Q: What does RPBE give for Be12Pd in I4/mmm (compare: mixture)?
A: The band gap in RPBE is 0.00 eV.

Q: What does RPBE give for Au2CaGe2 in I4/mmm (compare: mixture)?
A: The band gap in RPBE is 0.00 eV.

Task: estimate the RPBE result for ScCaNaF6 in P3 (compare: mixture).
Answer: band gap in RPBE 6.65 eV

Q: What does RPBE give for Mo3CuTe4 in P-1 (compare: mixture)?
A: The band gap in RPBE is 0.00 eV.